Calculated properties

crystal; symmetry; case; method; remark; result
polar orthorhombic (Pca21) Hf0.5Zr0.5O2 with Ga on 6.25% of the cation sites and compensating vacancies on 1.56% of the O sites; -; (001) film at 0% biaxial strain, one quasi-random Hf15Zr15Ga2O63 cell, uniform polarization reversal through the tetragonal structure; r2SCAN; "the same calculation in r2SCAN+rVV10 missed its lab check; real films switch at far lower fields"; "intrinsic switching field from the maximum slope of the energy path, forward 12.8 MV/cm; Ec (intrinsic, max. path slope, backward) 5.1 MV/cm"
CH2CH2CH2CHCHCH ring adsorbed on Ru(10-11); -; -; rev-vdW-DF2; -; "shortest interfacial C–Ru bond, adsorbate C to surface Ru 2.17 Å; shortest interfacial H–Ru bond, adsorbate H to surface Ru 1.84 Å; r_max(C–C), adsorbate-internal bonds 1.53 Å; d(C–H) in the adsorbate 1.22 Å"
H-Si(111) surface with each top Si atom singly terminated; -; etch step (*Si)3SiBr + HF(g) → (*Si)2SiBrF + *SiH (HF breaking the Si-Si back bond), in-plane cell area of 1.15 nm²; r²SCAN+rVV10; "this method missed its lab check on barriers; other bonds change too"; "barrier height ΔE‡ above the adsorbed pre-reaction complex 2.05 eV; ETS (relative to separated reactants) 1.82 eV; ΔE‡_rev 1.98 eV"
a single Ti adatom on α-cristobalite SiO2(101) with 4.9 F per nm²; -; unreacted with the surface; PBEsol; "the same calculation in r2SCAN+rVV10 missed its lab check; rests on an intact structure that is metastable against reacting with the surface"; adatom adsorption energy vs. free atom, sign chosen so that positive means bound 0.23 eV
InGaZnO4 (amorphous, quench rate = 270 K/ps); -; "O atom (neighbours Ga at 1.89 Å (which has 4 O), Ga at 1.91 Å (4 O), Ga at 1.98 Å (4 O); 1.68 Å from the defect) at an O vacancy (charge +2; the missing O was bonded to 1 In and 2 Ga; nearest metals Ga at 1.6 Å, Ga at 2.1 Å, In at 2.3 Å, In at 3.3 Å and Zn at 3.6 Å)"; LAK on r²SCAN geometries; "such values missed their lab check; a learned potential made the glass; includes a lasting rearrangement of the glass"; "¹⁷O NMR quadrupolar coupling parameter C_Q 5.87 MHz; ηQ 0.49"
first intermediate in the aqueous cleavage of the Si-O bond of Si(OH)3-OHf(OH)3 (a cluster model of a silicate of Hf) by HF; -; "3 further explicit waters, etchant at 1 mol/L, associative path; at this point: adduct"; ωB97M-V/SMD//B3LYP-D4; -; "WBI of the Si–O bond to the leaving group 0.73; intrinsic atomic orbital (IAO) charge on the Si center 1.88 e; IAO partial charge of the leaving oxygen atom -0.97 e; Si-F Wiberg bond order (new bond) 0.42"
β-Si3N4; P63/m; Mg on Si's site next to O on N's site, in its lowest form at each charge; HSE06; "the supercell may bias an open shell's anisotropy; its two charges lie on unlike sites or axes; not checked against measurements"; "Fermi level above EV at which the stable charge state changes between 0 and -1, for a hydrostatic volume change of -1.5% 0.535 eV; Fermi level above EV at which the stable charge state changes between 0 and -1, for a hydrostatic volume change of +1.5% 0.554 eV; CTL (0/-1) referenced to the valence band edge, -2% in-plane biaxial strain on (001) 0.373 eV; CTL (0/-1) referenced to the valence band edge, +2% in-plane biaxial strain on (001) 0.726 eV; CTL (0/-1) from the valence band edge at -1% strain, [100] uniaxial loading, most favourable orientation 0.488 eV; CTL (0/-1) from the valence band edge at +1% strain, [100] uniaxial loading, most favourable orientation 0.540 eV"
surface reaction CH3OH(ads) + O(ads) → CH3O(ads) + OH(ads) on Mo(110); -; -; optB88-vdW//rev-vdW-DF2; not checked against measurements; ΔE_rxn (species adsorbed separately) -0.47 eV
Cu8BaAs4; I4/m; r2SCAN-relaxed structure; r2SCAN; -; "ρ₀λ product along a (constant mean free path approximation) 37.9 ×10⁻¹⁶ Ω m²; c-axis ρ₀λ figure of merit in the constant-mean-free-path approximation 12.6 ×10⁻¹⁶ Ω m²; resistivity-mean free path product ρλ in the constant-λ approximation (from the orientationally averaged conductivity) 22.8 ×10⁻¹⁶ Ω m²"
Ir-substituted C54-TiSi2(111) (Si-terminated, one Si → Ir, site depth 4.4 Å); -; axis convention a < b < c; rev-vdW-DF2; "this method missed its lab check on pure metals; the clean surface is partly reconstructed"; energy to replace one silicon atom with iridium using the elemental solids as reservoirs 0.59 eV
gaseous Ru(chd)(CO)3; -; 10 Pa in 100 Pa of N2, chd: 1,3-cyclohexadiene; unimolecular rate theory on ωB97M(2)//PBE0-D3(BJ); "the same calculation in ωB97M-V missed its lab check on main-group rates; faster routes may be missing"; "log₁₀ k_uni,tot (s⁻¹), upper bound for one-step decomposition at T = 100 °C -5.7; log₁₀ k_uni,tot (s⁻¹), upper bound for one-step decomposition at T = 200 °C -0.6; log₁₀ k_uni,tot (s⁻¹), upper bound for one-step decomposition at T = 300 °C 2.7; log₁₀ k_uni,tot (s⁻¹), upper bound for one-step decomposition at T = 400 °C 4.9; T(k_tot,upper = 0.01 s⁻¹) for one-step unimolecular decomposition 170 °C"
the gas-phase reaction AlH2(EtCp) → AlH + EtCpH; -; EtCpH: 1-ethylcyclopentadiene; transition-state theory on CCSD(T)//PBE0-D3(BJ) with Lindemann falloff; "the same calculation in ωB97M-V missed its lab check on main-group rates; a bond opens before this saddle, over an unknown barrier"; log10 of an upper bound on the rate constant in s⁻¹ at 300 °C, in 100 Pa of N2 -5.6
bare, unpassivated (10-10) AlN; -; "F atom (bonded to Si; one of 2 alike) of intact adsorbed SiF4, surface coverage 1.08 nm⁻²"; r²SCAN on r²SCAN+rVV10 geometries; "at best metastable, as a reacted form is lower; less sure, as electrons probably drifted into a level that the hole pulls down"; "atoms-in-molecules (AIM) charge on F with the core vacancy present and its charge counted -0.03 e; core-hole-induced increase in the adsorbate's Bader electron count (overestimates CT) 0.22"
4H-SiC; P63mc; Os on Si's site, in its lowest form at each charge; HSE06; not checked against measurements; "ΔEf (q = 0) at a hydrostatic volume change ΔV/V0 = -1.5% 135 meV; ΔEf (q = 0) at a hydrostatic volume change ΔV/V0 = +1.5% -129 meV; change in defect formation energy at -2% biaxial strain in the (001) plane for charge state 0 316 meV; change in defect formation energy at +2% biaxial strain in the (001) plane for charge state 0 -300 meV; formation enthalpy change of the defect in charge state 0 with uniaxial loading along [100] to -1% strain, preferred orientation 60 meV; formation enthalpy change of the defect in charge state 0 with uniaxial loading along [100] to +1% strain, preferred orientation -62 meV"
clean CoSi2(111) surface with Si–Co–Si trilayer termination; -; reacted TiCl4 (split into Cl3Ti (on Co and Si) and Cl (on Co and Si)), surface coverage 0.91 nm⁻²; r²SCAN on r²SCAN+rVV10 geometries; other products may be lower; surface work function in the presence of the adsorbate 5.34 eV
bare W(110); -; full inhibitor layer of (dimethylamino)dimethyl(octyl)silane (bound by SiMe2(nOct)(NMe2) → SiC11H26N* + CH3*), 1.48 nm² cell, 1.3 molecules per nm²; rev-vdW-DF2//r²SCAN+rVV10; "r2SCAN+rVV10 missed its lab check on layers' densities and losses; this form may be reached only by further steps"; "average energy change of the reaction per molecule -2.80 eV; ΔEr of re-attaching the weakest-held molecule -2.47 eV"
monoclinic hafnium oxide; -; C_{O}–V_{O}, charge +1, spin 1/2, on the O site with 4 Hf at a mean 2.20 Å and the O site with 3 Hf at a mean 2.08 Å, about C1 symmetry, nucleus: Hf with 6 O at 2.05 to 2.23 Å and 1 C at 2.34 Å, 2.34 Å from the atom with the most spin; PBEsol on HSE06 geometries; this charge is never the stable one; spin density integrated over the atom's Voronoi cell 0.044 electrons
hydroxylated ZrO2 (monoclinic) (001), 7.5 bridging OH/nm^2; -; "reaction O-HfCl3* + H2O → O-HfCl2(OH)* + HCl (co-reactant's ligand exchange; following O-H* + HfCl4 → O-HfCl3* + HCl; the grafted Hf is bonded to two O and one OH of the surface), surface supercell of 1.07 nm²"; ωB97M-V//r²SCAN+rVV10; "r2SCAN+rVV10 missed its lab check on barriers; a higher saddle may lie on the way; a lower path may exist; other bonds change too; the barrier may be largely the molecule's release from another site"; "ΔE‡ (from the adsorbed state) 1.07 eV; TS energy vs. separated reactants -0.19 eV; activation energy of the reverse reaction starting from an intermediate 0.89 eV; energetic span of the reaction path, desorption included (largest rise from any state to a later one) 1.20 eV"
amorphous Si3N4 with 4.3 NH2 and 4.3 NH per nm² versus amorphous SiO2 with 4.1 OH per nm²; -; initial uptake of Mo(CO)6 with no inhibitor, precursor at 10 Pa; transition-state theory on HSE06-D3(BJ)//r²SCAN+rVV10 (no better than guessing on published processes); "r2SCAN+rVV10 missed its lab check on sticking probabilities; first steps on ideal surfaces, not a film's selectivity; one patch of a glass that a learned potential made; the slab has a lower form; this approach missed its lab check on selectivity"; "log10 of the Si3N4/SiO2 uptake rate ratio at 150 °C -2.7; log10 of the Si3N4/SiO2 uptake rate ratio at 250 °C -2.1; log10 of the Si3N4/SiO2 uptake rate ratio at 350 °C -1.8"
α-Al2O3; R-3c; Mg on Al's site next to interstitial H, in its lowest form at each charge; r2SCAN; "one charge would lose its carrier to a band; not checked against measurements"; "(2+/0) level relative to the valence band maximum -0.22 eV; pressure coefficient of ε(+2/0) − EV -11 meV/GPa; pressure coefficient of the energy separation from the (+2/0) level up to the CBM 60 meV/GPa"
gas-phase electron-impact dissociative ionization e + IrF3Cl → IrF2Cl⁺ + F + 2e; -; -; r²SCAN-D4//ωB97X-D3(BJ); "not checked against measurements; a ground state's spin is unsure"; thermochemical threshold at 0 K 14.01 eV
one Li atom on free-standing monolayer 1H-MoTe2 with one Te vacancy in the upper face; -; -; RPBE on r²SCAN+rVV10 geometries; the same calculation in r2SCAN+rVV10 missed its lab check; "Eb at the lowest-energy site, relative to the free atom (positive = bound) 2.19 eV; ETS − E_free atom for penetration through the sheet 0.31 eV; most favorable site energy, adatom on the perfect sheet as reference -1.17 eV; energy of the penetration transition state referenced to the adatom on the pristine sheet 1.33 eV"
a shorted capacitor of polar (Pca21) Hf0.5Zr0.5O2 (001) between Mo(110) electrodes; -; 8 cation planes thick, ordered alloy, bcc Mo strained to fit the film, abrupt single-domain model, polarization counted from cubic fluorite, with Ti in place of all the outermost cations at its top interface, polarized away from the top interface, at the interface that the polarization points away from; r²SCAN+rVV10; not checked against measurements; "number of contacts from film O to electrode Mo, normalized by interface area 22.7 per nm²; shortest O(film)–Mo(electrode) distance 2.03 Å; average length of interfacial contacts between O atoms of the film and Mo atoms of the electrode 2.16 Å; number of contacts from film Ti to electrode Mo, normalized by interface area 20.2 per nm²; shortest Ti(film)–Mo(electrode) distance 2.79 Å; average length of interfacial contacts between Ti atoms of the film and Mo atoms of the electrode 3.37 Å"
free-standing rutile (P42/mnm) TiO2(100) slab with 6 cation layers; -; cell: 2×2, cell area: 54 Å², NH3 uptake: 1 per face per cell; r²SCAN+rVV10; not checked against measurements; "average bond length of surface NH3 bonded to 1 metal atom 2.21 Å; average q_Bader of surface NH3 bound to 1 cation 0.10 e; ⟨M–O⟩ bond length of 2-coordinated surface O atoms 1.85 Å; average Bader charge of 2-fold coordinated surface O -1.10 e; ⟨M–O⟩ bond length of 3-coordinated surface O atoms 1.98 Å; average Bader charge of 3-fold coordinated surface O -1.20 e"